Calculated properties

At the RPBE level, Pd_5 on clean TaC(100) (unreacted with the surface) (remark: the same calculation in r2SCAN+rVV10 missed its lab check) shows a ΔE(upright or heaped − flat-lying) of -0.20 eV.
According to r2SCAN+rVV10, Pt_4 on clean RuAl(110) (unreacted with the surface) (remark: this method missed its lab check; a larger cell may hold a lower, longer shape; the program warned about an electronic state; the slab's magnetism may be an artefact) has a ΔE(upright or heaped − flat-lying) of 1.60 eV.
At the r2SCAN+rVV10 level, Ru(10-10) + 1.1 H/nm² (adsorbed on the bare surface) (0.92 nm² cell) (remark: r2SCAN+rVV10's magnetism here may be an artefact) shows a q_Ru from Bader analysis before modification, averaged over surface Ru that will bond to 1 added H of -0.04 e, an average Bader charge on surface Ru atoms with 1 added H, after surface modification of 0.06 e, a ⟨d(Ru–Ru)⟩ of the intact back bonds before modification for surface Ru bonded to 1 of the added H atoms of 2.627 Å and an average length of the unbroken Ru–Ru back bonds after surface modification, for surface Ru atoms with 1 added H attached of 2.638 Å.
According to HSE06 ΔSCF, a Ge atom (bonded to 4 Si at 2.40 to 2.60 Å; 2.2 Å from the defect's centre; 0.9 Å into the Si0.5Ge0.5 from the interface) at a Si vacancy (charge -2; 2.1 Å into the Si0.5Ge0.5 from the interface) in a stack of pseudomorphic Si0.5Ge0.5 on Si(001) (remark: atoms' shifts narrowly missed their lab check; one small model of the interface) has a shift in the germanium 2p core-electron binding energy from its mean inside the pristine Si0.5Ge0.5 of -0.83 eV.
At the LC-ωPBE-D3(BJ)/SMD//B3LYP-D4 level, the reaction of GeF3-NHGe(OH)3 (a model cluster for the oxidized germanium nitride surface) with H2O2 in water that breaks the Ge–N bond without O–O cleavage (3 further explicit waters, etchant at 1 mol/L, associative path) (remark: this method missed its lab check; rough, as its top isn't a saddle) shows a free energy of activation ΔG_act (25 °C, max. rise from reactants or any prior minimum, even off-path) of 55.0 kJ/mol and a per-bond log10 TST rate (rate in s⁻¹) for 1 M etchant at T = 25 °C of 3.2.
At the r²SCAN level, a (110)-oriented surface of cobalt monosilicide (space group P213, no. 198) (B20 structure, 15.5 Å slab, relaxed in the 1×1 cell, cut between atomic planes 0.39 Å apart, with Si outermost on both sides, for the Co atom 1.23 Å below the outermost atom) (remark: r2SCAN probably overstates the clean faces' magnetism) shows an atomic displacement along the outward surface normal from the bulk-truncated position of -0.03 Å, an in-plane displacement from the bulk position of 0.06 Å, a partial charge from Bader analysis of -0.31 e, a d_min(Co-Si) of 2.255 Å and a local magnetic moment of 1.04 Bohr magnetons.
At the r2SCAN+rVV10 level, a bilayer of boron phosphide on MoSSe (S-Mo-Se from the bottom) sliding from AbA Bc to AbA Ca stacking (sites lettered from the bottom, anions in capitals, strained to a common lattice) (remark: not checked against measurements; only one of the two stackings is stable, so it can't switch) shows a Δ(V_vac,top − V_vac,bottom) of -0.4 mV and a half the magnitude of the change in 2D out-of-plane polarization on switching of 0.002 pC/m.
According to ωB97M-V//ωB97X-D3(BJ), the reactant complex of the gas-phase oxidative addition RhCp + SiHCl3 → RhH(SiCl3)Cp (triplet) (remark: not checked against measurements) has a H − H(separated reactants) at 298 K of -57.6 kJ/mol.
According to r²SCAN, interstitial O next to interstitial O in β-Si3N4 (space group P63/m) (net spin 0 μB at charge 0 and 1 μB at charge -1, in a metastable form at charge -1) (remark: a lower electronic state was found; such energies were too low in their lab check) has a vertical emission energy for radiative capture of an electron by the defect in charge state 0 of 2.15 eV, a vertical electron photoionization energy of the defect in charge state -1 of 4.61 eV, a photon energy of vertical emission on hole capture at charge -1, if radiative of 0.38 eV and a vertical absorption energy for exciting a valence band electron to the defect at charge 0 of 2.84 eV.
According to LAK on r2SCAN geometries, a Zn atom (bonded to 5 O; to 4 O without the defect; 3.85 Å from the defect) at interstitial H (charge -1; as H on metal; nearest metals Zn at 1.6 Å, Zn at 1.6 Å, Ga at 2.7 Å, Ga at 3.0 Å and Ga at 3.4 Å) in gallium zinc oxide (amorphous, 1 Ga per 1 Zn) (remark: such values missed their lab check; a learned potential made the glass; usually not the lowest form at this charge; includes a lasting rearrangement of the glass) has a C_Q(⁶⁷Zn) of 21.6 MHz.
According to LAK on r2SCAN geometries, an In atom (bonded to 6 O; 3.28 Å from the defect) at interstitial H (charge -1; as a hydroxyl; nearest metals Ga at 2.4 Å, Ga at 2.5 Å, Ga at 2.7 Å, Ga at 2.8 Å and In at 3.2 Å) in indium gallium oxide (amorphous, 1 In per 2 Ga) (remark: such values missed their lab check, which had only other elements; a learned potential made the glass; it may ionize in a larger cell; metals trap two of the electrons, and in HSE06 such forms are almost never as stable as charge +1) has a C_Q (e²qQ/h) of ¹¹⁵In of -266 MHz.
At the RPBE//r2SCAN+rVV10 level, the reaction InCH3(g) → InCH3* (adsorption of a growth species) on bare InN(11-20) (1.40 nm² cell) (remark: not checked against measurements) shows a reaction energy for adsorption (negative if exothermic) of -1.25 eV.
According to a mean-field microkinetic model on optB88-vdW//rev-vdW-DF2 (worse than guessing on published processes), Mo growth on Mo(110) by thermal ALD, half-cycle A: MoOCl3, half-cycle B: (CH3)2NNH2 (doses: 10 Pa for 2 s then 100 Pa for 10 s, with 5 s purges) (remark: this model missed its lab check; saturation is unsure, as dense layers rebuild the surface; no growth of Mo, with solid C favoured; that may be false, as this functional puts deposition too far uphill) has a net per-cycle Mo growth at 200 °C of 0.00 atoms/nm².
According to r²SCAN, vacancy-compensated Ba-doped Pca2₁ Hf0.75Zr0.25O2, Ba on 6.25% of cation sites and vacancies on 3.12% of O sites (stress-free, one quasi-random Hf23Zr7Ba2O62 cell, single domain, axis 1 the long one and 3 along the polarization as counted from fluorite) (remark: not checked against measurements) has a d33 piezoelectric coefficient of -1.9 pm/V, a d31 piezoelectric coefficient of -3.4 pm/V, a d32 piezoelectric coefficient of -3.9 pm/V, a d15 piezoelectric coefficient of -5.4 pm/V, a d24 piezoelectric coefficient of 5.0 pm/V and an effective thin-film piezoelectric constant d33,f, clamped in plane, along c of -4.11 pm/V.
At the r²SCAN level, a nearest-neighbor V_La–N_O pair in rhombohedral lanthanum aluminum oxide (charge +1, C1 symmetry, further mode above the host's phonon bands: the 2nd highest of 3, largest on an O with 2 Al and 2 La as neighbours) shows a vibrational frequency in the harmonic approximation of 804 1/cm.
At the r2SCAN+rVV10 level, the Mn_i defect in zinc telluride (space group F-43m, no. 216) (remark: a lower state may be missing; the guest may have taken a host atom's site) shows a number of unpaired electrons in the +1 charge state of 4, a number of unpaired electrons in the 0 charge state of 5, a μ_Mn in the PAW sphere at defect charge state q = +1 of 4.03 Bohr magnetons and a μ_Mn in the PAW sphere at defect charge state q = 0 of 4.17 Bohr magnetons.
At the HSE level, a vanadium-for-Si substitution paired with an As-for-Si substitution in 4H-carborundum (4H polytype, charge 0, spin 1, on the hexagonal site of Si and the quasi-cubic site of Si, about Cs symmetry, nucleus: Si with 4 C at 1.85 to 1.90 Å, 3.02 Å from the atom with the most spin, mean of 2 alike) shows a spin density integrated over the atom's Voronoi cell of 0.008 electrons, a s-orbital spin population in the atom's PAW sphere of 0.004 electrons and an atomic p spin population ρ_p (PAW sphere) of 0.004 electrons.
At the DFT-LDA level, wurtzite Al0.75Sc0.25N with Zn on 8.33% of the cation sites and Zr on 8.33% of the cation sites (stress-free, one quasi-random Al28Sc12Zr4Zn4N48 cell, uniform polarization reversal through the layered hexagonal structure) (remark: the same calculation in r2SCAN+rVV10 missed its lab check; real films switch at far lower fields) shows a forward intrinsic coercive field (maximum-slope estimate from the switching path) of 7.4 MV/cm and an intrinsic switching field from the maximum slope of the energy path, backward of 7.1 MV/cm.
At the r2SCAN with a full core hole level, an O atom (neighbours In at 2.06 Å (which has 5 O), In at 2.11 Å (5 O), In at 2.15 Å (5 O)) in amorphous In-Ga-Zn oxide (In:Ga:Zn = 10:1:1) (defect-free, quenched sample 5, 1 eV broadening, energy scale calibrated to ZnO's measured peak) (remark: not checked against measurements; a learned potential made the glass) shows an absolute height of the 1st of 3 peaks in the oxygen K-edge absorption spectrum of 0.82 Mb, a X-ray absorption cross-section σ at the 2nd of 3 O K-edge peaks of 0.79 Mb and an O K-edge XAS peak height (absolute cross section, 3rd of 3 peaks) of 0.41 Mb.
At the HSE06 on r2SCAN geometries level, Ti-doped Si (Fd-3m, 3.12 at.% substitutional Ti, 1.5×10²¹ cm⁻³) (periodic array of neutral dopants, at the undoped r2SCAN lattice, no spin-orbit coupling) (remark: not checked against measurements) shows a mean energy of the lowest Ti d resonance in the conduction band relative to the VBM of 1.48 eV, a bottom of the first Ti d level in the conduction band relative to the valence band top of 1.34 eV, an upper edge of the lowest Ti d-derived band in the conduction band, above the VBM of 1.59 eV, a fractional occupation of the lowest Ti d level in the CB of 0.0 % and a Ti contribution to the lowest Ti d level in the conduction band of 57 %.
According to r2SCAN ΔSCF on r2SCAN+rVV10 geometries, a C atom (bonded to 3 H and Al; one of 2 alike) of intact adsorbed AlMe3 on bare GaN(10-10) (coverage 1.01 per nm²) (remark: not checked against measurements; partly dissociated, with a bond stretched by over 18%; at best metastable, as a reacted form is lower) has a C 1s core-level shift (CLS) referenced to C coordinated by 3 H and Al in the free AlMe3 molecule of -1.09 eV, an initial-state C 1s binding-energy shift vs. C bound to 3 H and Al in gas-phase trimethylaluminum of 0.27 eV and a ΔE_FS for C 1s relative to C bonded to 3 H and Al in gaseous AlMe3 of -1.36 eV.
At the r2SCAN+rVV10//rev-vdW-DF2 level, the reaction TaH(NH3)Cp2* → TaHCp2* + NH3* on N-terminated ε-TaN(10-11) (remark: the same calculation in rev-vdW-DF2 missed its lab check; an adsorbate's ring lies on the surface, and has nearly left its metal; the barrier may be far too high, as the path may not begin at the reactant's lowest pose) shows a forward activation barrier from the adsorbed reactant of 0.85 eV.
According to r²SCAN, a nearest-neighbor F_i–Sn_Si pair in c-elemental silicon (net spin 0 μB at charge +1 and 1 μB at charge 0, in a metastable form at charge +1) (remark: it has rearranged away from the named sites; one charge is never the lowest (negative U); the pair isn't bound at some charges; such values missed their lab check) has a Franck–Condon shift d_FC in charge state +1, from the geometry of charge state 0 of 0.08 eV, a Huang–Rhys factor S for relaxation in charge state +1 from the geometry of charge state 0 of 7.9, an accepting-mode phonon energy ħΩ for charge state +1, along the +1/0 configuration coordinate of 10 meV, an accepting-mode phonon energy ħΩ for charge state 0, along the +1/0 configuration coordinate of 9 meV and a FWHM at 0 K of the luminescence from hole capture by a centre of charge 0 of 0.07 eV.
At the HSE06 ΔSCF on r2SCAN+rVV10 geometries level, a Ga atom (bonded to 3 Br, and to O of the surface) of intact adsorbed GaBr3 on (101) surface of α-cristobalite SiO2 with a single-silanol density of 4.9 nm⁻² (coverage 0.61 per nm²) (remark: not checked against measurements) shows an E_B(Ga 2p3/2) − E_B(Ga 2p3/2 of Ga bonded to 3 Br in gas-phase GaBr3) of -1.37 eV.
According to r2SCAN molecular dynamics, the W recoil in tungsten disulphide (2H polytype, bonded to 6 S, 150-atom cell at 0 K, at r2SCAN+rVV10's lattice, kicked along [-1 0.73 0.27 -0.02], 55° from pointing at a bonded neighbour, on a line that passes 0.8 Å from the W atom 3.1 Å ahead, one trajectory after a recoil of 51.4 eV) has a potential energy relative to the perfect crystal at 96 fs of 33.20 eV, a potential energy relative to the perfect crystal at 141.28 fs of 33.75 eV, a potential energy relative to the perfect crystal at 210.53 fs of 34.58 eV, a potential energy relative to the perfect crystal at 313.32 fs of 34.08 eV, a potential energy relative to the perfect crystal at 473.98 fs of 31.23 eV and a potential energy relative to the perfect crystal at 703.78 fs of 26.54 eV.
According to rev-vdW-DF2, an ordered monolayer of the carboxylic acid C7H6O2 (R-COOH → RCOO* + ½ H2, R = phenyl) on bare WC(0001), ending in W (remark: not checked against measurements; a small difference, which magnifies errors; at one density or more, a carboxylate has bent over, and binds through its carbon too; at one density or more, a ring has leant over, and binds through its carbons) has an energy change per molecule added on taking the packing density from 3.42 to 3.90 per nm² (negative if energy is released) of -7.6 eV and an energy change per molecule added on taking the packing density from 3.90 to 4.55 per nm² (negative if energy is released) of 0.1 eV.
According to HSE06 on r2SCAN+rVV10 geometries, zincblende AlN containing substitutional Ca (2.08 at.%, cation basis) and O (2.08 at.%, anion basis) (stress-free, one quasi-random Al47CaN47O cell) (remark: not checked against measurements) has a ΔE_v relative to wurtzite (anion alignment) of 0.12 eV and a CBM offset from the wurtzite phase with alignment at the anions of -1.11 eV.
At the rev-vdW-DF2 level, the surface reaction SiHCl3* → SiHCl2* + Cl* over NiSi(111) (Ni/Si termination) at an iPr-dad coverage of 0.6 per nm² (1.54 nm² cell, iPr-dad: 1,4-diisopropyl-1,4-diazabutadiene) (remark: not checked against measurements) shows a ΔE_rxn (species adsorbed separately) of -1.50 eV.
At the r2SCAN+rVV10 level, Re single atom + V_S(top) + V_S(bottom), nearest pair, in free-standing 1T-TiS2 monolayer (remark: not checked against measurements; the empty opening is metastable; assumes that the spin changes freely; a lower state that displaces an atom of the sheet isn't counted) shows an activation energy for penetration of the sheet from its lowest-energy site of 1.41 eV.
At the r2SCAN+rVV10 level, a surface O atom (bonded to Al, and to Si of the adsorbate; level with the adsorbate-free surface's top heavy atom) beside intact adsorbed SiH2Cl2 on AlN(0001) with its top Al layer fully capped by OH and H2O in a 3:1 ratio (coverage 1.00 per nm²) (remark: the slab has an unscreened polarization field; the surface is metastable, as it has a lower form; at best metastable, as a reacted form is lower; a bond of the surface opens) shows an interatomic distance between bonded O and Al atoms of 1.73 Å and an O–Si bond length to the adsorbate of 1.63 Å.
According to r2SCAN+rVV10, interstitially incorporated H close to where an amorphous SiO2 film meets a single layer of MoS2 (0.4 Å into the monolayer MoS2 from interface 1, bonded to 1 O at charge +1, bonded to 1 S at charge -1) (remark: one site in one model; shallow levels aren't counted; its depth differs with its charge) has an equilibrium charge state at E_F = E_VBM of monolayer MoS2 of 1 e and a thermodynamically stable charge state q at E_F = E_c of monolayer MoS2 of -1 e.
According to r²SCAN, an O atom (bonded to 1 Ga and 3 Zn; 3.28 Å from the defect) at an O vacancy (charge 0; the missing O was bonded to 3 Zn; nearest metals Zn at 1.6 Å, Zn at 1.7 Å, Zn at 2.1 Å, Zn at 3.0 Å and Zn at 3.0 Å) in amorphous In-Ga-Zn-O (In:Ga:Zn = 1:1:4) (remark: such values missed their lab check; a learned potential made the glass) has a ¹⁷O C_Q of 3.57 MHz and a η_Q of 0.53.